Computed values

Y2Ag2Te3S (Cm) by r2SCAN+rVV10 and r2SCAN -> elastic modulus c46 -3.8 GPa
Sc2GeTe4 (C2/m), conduction electrons by r2SCAN+SOC (remark: The undoped crystal's own electrons and holes change the coefficient by 10 μV/K or more up to 10¹⁹ per cm³ at 600 K and up to 10²⁰ at 900 K, and the second set's often at heavier doping and lower temperature too. Those values hang on the gap, and on giving electrons and holes the same relaxation time. r2SCAN usually makes a gap too narrow. HSE06 gives these bands a gap of 0.66 eV) -> Seebeck coefficient (1e+18 cm⁻³ doping, 600 K) -204 μV/K, Seebeck coefficient (1e+19 cm⁻³ doping, 600 K) -378 μV/K, Seebeck coefficient (1e+20 cm⁻³ doping, 600 K) -225 μV/K, Seebeck coefficient (1e+21 cm⁻³ doping, 600 K) -71 μV/K
Sn2P2Se6 (tin selenohypodiphosphate) (P21/c), free holes by HSE06+SOC -> Seebeck coefficient (1e+18 cm⁻³ doping, 600 K) 654 μV/K, Seebeck coefficient (1e+19 cm⁻³ doping, 600 K) 456 μV/K, Seebeck coefficient (1e+20 cm⁻³ doping, 600 K) 264 μV/K, Seebeck coefficient (1e+21 cm⁻³ doping, 600 K) 104 μV/K
C5H8O5 (C2) by r2SCAN+rVV10 -> computed smallest valence-to-conduction band separation at the same k-point 4.99 eV